Calculated properties

Task: estimate the ωB97M-V/C-PCM//B3LYP-D4 with no outer waters result for the displacement of one H<sub>2</sub>O from [Ag(CH<sub>2</sub>N<sub>5</sub>)(H<sub>2</sub>O)] by CH<sub>2</sub>N<sub>5</sub>⁻ to yield [Ag(CH<sub>2</sub>N<sub>5</sub>)<sub>2</sub>]⁻ in water (ligand, in any protonation state: 5-aminotetrazolate) (remark: the same calculation in ωB97M-V/SMD missed its lab check).
Answer: lg K for complex formation at 25 °C 7.8

Task: estimate the PBE0-D3(BJ)/SMD//B3LYP-D4 with 12 explicit outer waters result for the conversion of aqueous [Ge(H<sub>2</sub>O)<sub>4</sub>]²⁺ to [Ge(C<sub>2</sub>H<sub>5</sub>NO<sub>2</sub>)(OH)(H<sub>2</sub>O)]⁺ with uptake of one C<sub>2</sub>H<sub>4</sub>NO<sub>2</sub>⁻ and loss of 2 H<sub>2</sub>O (ligand, in any protonation state: glycinate) (remark: the same calculation in ωB97M-V/SMD missed its lab check; the method's mean absolute error on like measurements is 3.3 log units).
Answer: lg K for complex formation at 25 °C 12.7

Q: What does LC-ωPBE-D3(BJ)/SMD//B3LYP-D4 with no outer waters give for the formation of [Fe(CH<sub>2</sub>N<sub>5</sub>)<sub>2</sub>(H<sub>2</sub>O)<sub>4</sub>] from [Fe(CH<sub>2</sub>N<sub>5</sub>)(H<sub>2</sub>O)<sub>5</sub>]⁺ and CH<sub>2</sub>N<sub>5</sub>⁻ in aqueous solution with loss of H<sub>2</sub>O (ligand, in any protonation state: 5-aminotetrazolate) (remark: the same calculation in ωB97M-V/SMD missed its lab check; the method's mean absolute error on like measurements is 10.4 log units)?
A: The lg K for complex formation at 25 °C is 5.3.

Q: What does r2SCAN-D4/SMD//B3LYP-D4 with no outer waters give for [Y(C<sub>6</sub>H<sub>4</sub>O<sub>2</sub>)(H<sub>2</sub>O)<sub>7</sub>]^+ + C<sub>6</sub>H<sub>4</sub>O<sub>2</sub>^2- = [Y(C<sub>6</sub>H<sub>4</sub>O<sub>2</sub>)<sub>2</sub>(H<sub>2</sub>O)<sub>4</sub>]^- + 3 H<sub>2</sub>O (aqueous) (ligand, in any protonation state: catecholate) (remark: the same calculation in ωB97M-V/SMD missed its lab check; the method's mean absolute error on like measurements is 10.1 log units)?
A: The lg K for complex formation at 25 °C is 21.5.